silicon carbide (SiC) (P63/mmc), neutral C vacancy, supercell of 48 atoms, under silicon-rich conditions / SevenNet-0 (machine-learned potential) / E_form 0.22 eV
HfTiGe2Te8, 2D form / PBE / a-axis length 3.972 Å / unit cell dimension b 11.00 Å / ⟨d_NN⟩ 2.741 Å / thickness between the outermost atoms 7.316 Å / average distance between Ge and its 4 nearest neighbours 2.737 Å
B4 zinc(II) oxide (10-10), thickness t = 14.2 Å / PBE / surface formation energy 0.86 J/m^2
monoclinic ZrO2 (P21/c), (001) surface, 8.0 Å film / LDA / VBM depth below vacuum 7.46 eV
MgZnSe2 (P3m1), neutral H interstitial, 36-atom cell / PBEsol / net spin magnetisation per cell 1 Bohr magnetons / maximum local spin moment 0.230 Bohr magnetons
B2 cobalt aluminide (Pm-3m), neutral Al vacancy, supercell of 32 atoms, under aluminum-rich conditions / MACE-MPA-0 (machine-learned potential) / E_form 3.26 eV
Ga5PAs4 (I-4), Sn at the Ga position (next to 3 As and 1 P), 1-in-15 replacement / PBE (remark: doubtful) / ΔE_sub 1.32 eV
rock-salt lithium chloride (110) (Fm-3m), thickness t = 3.6 Å / HSE06+D3(BJ) / E_vac − E_CBM 1.52 eV
BiInSb2Te6 (Imm2) / SCAN / DOS near E_F (about ±0.4 eV) 0.432 states/eV per atom
SrPbTi2O6 (Pmm2), neutral O vacancy (site 1 of 4), 30-atom cell, μ_i = μ_i(pure element) / PBEsol (remark: doubtful: it includes the strain energy of another functional's geometry) / E_form 5.77 eV
In2GaPAs2 (Imm2), Cd at the In position (next to 4 As), 1-in-10 replacement / PBEsol (remark: doubtful) / net spin magnetisation per cell 0.188 Bohr magnetons / maximum local spin moment 0.014 Bohr magnetons
beta-germanium(IV) nitride (P63/m), neutral N vacancy (site 2 of 2), periodic cell with 28 atoms / BLYP+D3 (remark: doubtful: the moment doesn't fit the electron count, so bands are partly filled on this k-mesh) / net spin magnetisation per cell 0.504 Bohr magnetons / maximum local spin moment 0.084 Bohr magnetons